Calculated properties

* Sr<sub>3</sub>SeTe<sub>2</sub> [Immm, No. 71]: PET-OMat-S (machine-learned potential) atomic volume 35.8 Å^3/atom
* TiZrMgO<sub>5</sub> [Cmc2<sub>1</sub>, No. 36]: DFT-PBEsol atomic volume 12.3 Å^3/atom